Simulation summary

PBE+U predicts that EuCu9Sn4 (space group I4/mcm) has an a-axis length of 8.720 Å and a unit-cell parameter c of 12.52 Å.

OFR2 predicts that Zr4MoGa (space group No. 124) has an electronic DOS in a window of about ±0.4 eV centered on the Fermi energy of 1.045 states/eV per atom.